Compound, Case, Method, Result
reactant complex of the gas-phase protolysis Pt(CH3O)(CH3)2Cp + CH3OH → Pt(CH3O)2(CH3)Cp + CH4, multiplicity: singlet, ωB97X-D3(BJ), Pt-C distance (bond that the reaction breaks) 2.05 Å; Pt-C Mayer bond order (bond that the reaction breaks) 0.94; H-O distance (bond that the reaction breaks) 0.99 Å; H-O Mayer bond order (bond that the reaction breaks) 0.90; Pt-O distance (bond that the reaction forms) 3.48 Å; Pt-O Mayer bond order (bond that the reaction forms) 0.06
"protolysis of Pt(MeCp)Me3 with PH3 in the gas phase, yielding Pt(CH3)3(PH2) + MeCpH", MeCpH: 1-methylcyclopentadiene, ωB97X-D3(BJ), Pt-C distance (reacting bond in the first reactant) 2.31 Å; Pt-C Mayer bond order (reacting bond in the first reactant) 1.36; Hirshfeld charge on the Pt in the first reactant 0.49 e; H-P distance (reacting bond in the second reactant) 1.42 Å; H-P Mayer bond order (reacting bond in the second reactant) 0.98